A Ga atom (bonded to 4 O; 3.46 Å from the defect) at an O vacancy holding one H (charge +1; as H on metal; the missing O was bonded to 3 Ga; nearest metals Ga at 1.7 Å, Ga at 1.8 Å, Ga at 2.6 Å, Ga at 3.3 Å and Ga at 3.4 Å) in Ga-Zn-O in the amorphous phase (Ga:Zn at. ratio 5:1) was studied in r2SCAN (remark: such values missed their lab check; a learned potential made the glass; includes a lasting rearrangement of the glass), where its quadrupole coupling C_Q of ⁷¹Ga equals -13.3 MHz and its field-gradient asymmetry η equals 0.45. Within r2SCAN, a Ga atom (bonded to 4 O; to 5 O without the defect; 2.34 Å from the defect) at an O vacancy (charge +2; the missing O was bonded to 3 Ga and 1 Zn; nearest metals Ga at 2.1 Å, Ga at 2.3 Å, Ga at 2.3 Å, Zn at 2.4 Å and Ga at 3.0 Å) in a-In–Ga–Zn–O with cation ratio In:Ga:Zn = 1:3:2 (remark: such values missed their lab check; a learned potential made the glass; the sign means little, as η is near 1) is found to have a quadrupole coupling C_Q of ⁷¹Ga of 18.3 MHz and a field-gradient asymmetry η of 0.94. Within LAK on r2SCAN geometries, a Ga atom (bonded to 4 O; 3.85 Å from the defect) at an O vacancy holding one H (charge +1; as H on metal; the missing O was bonded to 3 Ga; nearest metals Ga at 1.9 Å, Ga at 1.9 Å, Ga at 2.2 Å, Ga at 3.2 Å and Ga at 3.4 Å) in amorphous Ga2O3 (remark: such values missed their lab check; a learned potential made the glass; the sign means little, as η is near 1) is found to have a quadrupole coupling C_Q of ⁷¹Ga of -16.4 MHz. Within HSE06 on r2SCAN geometries, a Ga atom (bonded to 4 O; 3.68 Å from the defect) at an O vacancy (charge 0; the missing O was bonded to 2 Ga and 1 Zn; nearest metals Ga at 1.0 Å, Ga at 2.0 Å, Zn at 2.4 Å, Zn at 3.1 Å and Zn at 3.6 Å) in a-In–Ga–Zn–O with cation ratio In:Ga:Zn = 1:3:6 (remark: such values missed their lab check; a learned potential made the glass) is found to have a quadrupole coupling C_Q of ⁷¹Ga of -12.3 MHz.